First-principles data

In2Ga3P5 (Imm2), +1.6% biaxial strain in the (100) plane / HSE06 / distance from Ga to its farthest first-shell neighbor: 2.418 Å / relative change in the (100) interplanar spacing: -0.868 %
CdGa3 (#65), +2% uniaxial strain along [010] / r²SCAN / distance from Ga to its farthest first-shell neighbor: 3.093 Å / average transverse strain: -0.938 %
RuGa2 (#70), +1% biaxial strain in the (001) plane / HSE06 / distance from Ga to its farthest first-shell neighbor: 2.820 Å / relative change in the (001) interplanar spacing: -0.611 %
Ga4AlSb5 (#8), -0.75% uniaxial strain along [0001] / r²SCAN / distance from Ga to its farthest first-shell neighbor: 2.660 Å / average transverse strain: 0.140 %